Computed values

r²SCAN+rVV10 predicts that CaSnSeS (space group No. 160) has a bulk modulus of 57 GPa.

HSE06 predicts that Na7O3(OH) (space group No. 129) has a calculated band gap of 3.53 eV.

r2SCAN gives the calcium lutetium oxide CaLu2O4 (space group No. 91) a magnetic moment of 0.00 μB/atom.

r²SCAN+rVV10 gives ordered In0.5Al1.5Te3 (space group No. 1) a density of 4.86 g/cm³ and a cohesive energy of 3.39 eV/atom.